First-principles data

| Crystal | Space group | System | Functional | Remark | Result | measured |
|---|---|---|---|---|---|---|
| CoMnP | P-62m | - | GGA-PBE | - | largest local magnetic moment (spin contribution) 2.649 μB | - |
| NbV4Si3 | I4/mcm | - | LDA | - | average DOS within approximately ±0.4 eV of the Fermi level 0.745 states/eV per atom | - |
| HgBa2Ca2Cu3O8 | P4/mmm | neutral Cu vacancy (site 2 of 2), 32-atom cell, from the pure elements | GGA-PBE | doubtful | defect formation energy 1.6 eV | - |
| CoCu (11-20) | R-3m | 8.6 Å film | GGA-PBEsol | - | vacuum work function 4.6 eV | - |
| BiSb3Sn2Te8 | Pm | - | r²SCAN+rVV10 | doubtful: it includes the strain energy of another functional's geometry | ΔHf -0.2 eV atom⁻¹ | - |
| zinc blende AlN (110) | - | 13.9 Å film | LDA | - | IP 5.8 eV | AlN (P63mc): ionisation energy 9.5 eV (air-exposed epitaxial film, unchanged after sputter and anneal, synchrotron ARUPS) |
| GeN2Zn | R3m | - | SevenNet-0 (machine-learned potential) | - | elastic modulus C44 58.18 GPa | - |
| S8Sn3Ti | R-3m | - | GGA-PBEsol | - | lattice parameter a 7.331 Å; unit-cell parameter c 17.24 Å; theoretical density 4.101 g cm⁻³; nearest-neighbor distance averaged over all atoms 2.498 Å; average bond length from Sn to its 6 closest atoms 2.569 Å | - |
| Cr2O4Zn | I41/amd | V_Zn (q = 0) defect, 28-atom cell | r²SCAN | - | computed largest Eg near the Fermi energy 2.259 eV; computed energy gap between occupied and unoccupied states 0.000 eV | - |
| Cl3Cs2F3Pt | Fmm2 | V_Cl (q = 0) defect (site 2 of 2), 36-atom cell | r²SCAN | - | net spin magnetic moment per cell 1 μB; largest local magnetic moment (spin contribution) 0.407 μB | - |
| ClINi | R3m | free-standing 2D crystal, 3 layers | HSE03 | doubtful: the run may have ended in a false, metastable or unconverged electronic or spin state | largest local magnetic moment (spin contribution) 1.545 μB | - |
| Zn4Se2STe | Pm | - | PET-MAD-S 1.6 (machine-learned potential) | - | VRH shear modulus G 28.97 GPa; Hill-averaged Young's modulus 74.72 GPa; frequency of the highest optical mode at Γ in the computed cell 283.0 cm⁻¹; excess enthalpy over a mechanical mixture of Amm2 Zn4Se3Te and Amm2 Zn4S3Te 3.367 meV atom⁻¹; VRH Poisson's ratio 0.290; aggregate compressional wave velocity VP 4.356 km/s | - |